compound; space group; case; functional; atomic volume [A^3/atom]
AlZn₃; No. 221; -; r²SCAN+SOC; 14.9
Fe₂SrSiP; No. 107; -; HSE06; 16.3
B₃AlP₂Sb₂; No. 156; -; MACE-MPA-0 (machine-learned potential); 17.6
CdCu₂SiSe₂Te₂; No. 5; -; PBEsol; 24.5
Al₂AgSrSi; No. 44; -; SG4; 20.2
Sn₂Pb₃MgTe₆; No. 12; at 8 GPa; PET-OMAD-S (machine-learned potential); 27.3
chalcopyrite-type CuPN₂; -; +0.8% uniaxial strain along [001]; TM; 9.6
InPt₄Y; No. 216; -; r2SCAN; 18.2
NiRh₃Ca₂; No. 166; -2% uniaxial strain along [1-100]; PBEsol; 16.5
LiLa2AuO2Te2; P-4m2; +1.5% biaxial strain in the (001) plane; r2SCAN; 22.0
Hf2ZrGa3Al6; Fmmm; at 4 GPa; r2SCAN; 16.6
In₃AsSb₂; No. 119; -; PBEsol; 32.4